MACE-MPA-0 (machine-learned potential) predicts that ordered GaP0.25As0.25Sb0.5 in Amm2 (1 GPa) has a volume of 25.4 Å³ per atom.
PET-OMat-S+D3(BJ) (machine-learned potential) predicts that AgK5O2Se in P4/mmm (under uniaxial strain of +1% in the [001] direction) has a volume of 28.3 Å³ per atom.